{"formula": "zircon-type HfSiO4", "case": "substitutional B on the Si site paired with substitutional N on the O site, charge +3, spin 1/2, about C1 symmetry, nucleus: B with 4 O at 1.41 to 1.62 Å, part of the defect, 2.82 Å from the atom with the most spin", "xc": "PBEsol on HSE06 geometries", "isotropic ¹¹B hyperfine coupling a [MHz]": 0.41, "axial ¹¹B hyperfine coupling b (A∥ = a + 2b) [MHz]": 0.92, "quadrupole coupling eQVzz/h of ¹¹B [MHz]": -1.84, "net spin on the atom (in its Voronoi cell) [electrons]": 0.000}
{"formula": "hexagonal BN", "case": "N-on-B antisite paired with a vacancy on the B sublattice, at the measured lattice, charge -2, spin 1/2, about C1 symmetry, nucleus: B with 3 N at 1.43 to 1.47 Å, 2.46 Å from the atom with the most spin", "xc": "PBEsol on HSE06 geometries", "isotropic ¹¹B hyperfine coupling a [MHz]": -1.50, "axial ¹¹B hyperfine coupling b (A∥ = a + 2b) [MHz]": 0.45, "quadrupole coupling eQVzz/h of ¹¹B [MHz]": 3.17, "net spin on the atom (in its Voronoi cell) [electrons]": 0.009}
{"formula": "diamond (C)", "case": "substitutional B atom paired with a substitutional N atom, charge -1, spin 1/2, about Cs symmetry, nucleus: B with 1 N at 1.52 Å and 3 C at 1.57 to 1.59 Å, part of the defect, 2.73 Å from the atom with the most spin", "xc": "HSE06", "remark": "in a test radical the isotropic part was over 25% off the all-electron value", "isotropic ¹¹B hyperfine coupling a [MHz]": -2.78, "axial ¹¹B hyperfine coupling b (A∥ = a + 2b) [MHz]": 1.41}